DFT results

At the r2SCAN+rVV10//rev-vdW-DF2 level, HCO* on Rh(211) at an acac precoverage of 1.7 nm⁻² (1.78 nm² cell, acac: acetylacetonate) (remark: the same calculation in rev-vdW-DF2 missed its lab check on clean surfaces; the slab's lower magnetic state isn't used; the clean surface's cell may differ in width) shows a ΔΔE_ads vs. clean surface (positive = weaker binding) of 0.13 eV.
According to RPBE//rev-vdW-DF2, SiH₃SiH₂ on Br/Mo(321) at an Br precoverage of 6.3 atoms/nm² (surface cell area 1.11 nm²) (remark: the same calculation in rev-vdW-DF2 missed its lab check on clean surfaces; the layer rearranges into a higher form than its reference, and a lower one may exist; an adsorbate has partly split; an adsorbed state may be short-lived) has a ΔΔE_ads vs. clean surface (positive = weaker binding) of 2.35 eV.
According to optB88-vdW//rev-vdW-DF2, CHOH on F/Ru(0001) at an F precoverage of 11.8 atoms/nm² (surface cell area 1.02 nm²) (remark: the same calculation in rev-vdW-DF2 missed its lab check on clean surfaces; an adsorbed state may be short-lived) has a ΔΔE_ads vs. clean surface (positive = weaker binding) of 0.17 eV.
According to r2SCAN+rVV10//rev-vdW-DF2, SiH₃Cl* on NbSi₂(10-12) (Si-terminated) with 6.5 Br per nm² pre-adsorbed (surface cell area 1.53 nm²) (remark: the same calculation in rev-vdW-DF2 missed its lab check on clean surfaces; the surface itself rearranges; an adsorbed state may be short-lived; it binds differently on the clean surface) has a ΔΔE_ads vs. clean surface (positive = weaker binding) of 0.73 eV.
At the rev-vdW-DF2 level, CH₂OH adsorbed on a (211) iridium surface already carrying 1.6 ethylcyclopentadienyl ligands per square nanometer (surface cell area 1.82 nm²) (remark: this method missed its lab check on clean surfaces; an adsorbed state may be short-lived; the clean surface's cell may differ in width) shows a ΔΔE_ads vs. clean surface (positive = weaker binding) of 0.23 eV.
At the r2SCAN+rVV10//rev-vdW-DF2 level, SiH₃SiHSiH₃ on CoSi₂(111), Si-terminated, precovered with iPr-dad (0.7 nm⁻²) (1.49 nm² cell, iPr-dad: 1,4-diisopropyl-1,4-diazabutadiene) (remark: the same calculation in rev-vdW-DF2 missed its lab check on clean surfaces; a pose with a barely broken bond is lower; an adsorbed state may be short-lived; a bond is so stretched that an adsorbate may be little more than its pieces; the clean surface was searched harder than the layer; the clean surface's cell may differ in width) shows a ΔΔE_ads vs. clean surface (positive = weaker binding) of 0.55 eV.
According to optB88-vdW//rev-vdW-DF2, SiH₃N(CH₃)₂ on Ni-terminated δ-Ni₂Si(100) (b < a < c setting) with 5.7 Cl nm⁻² preadsorbed (surface cell area 1.05 nm²) (remark: the same calculation in rev-vdW-DF2 missed its lab check on clean surfaces; the layer rearranges into a higher form than its reference, and a lower one may exist; it may split as it lands; an adsorbed state may be short-lived) has a ΔΔE_ads vs. clean surface (positive = weaker binding) of 0.46 eV.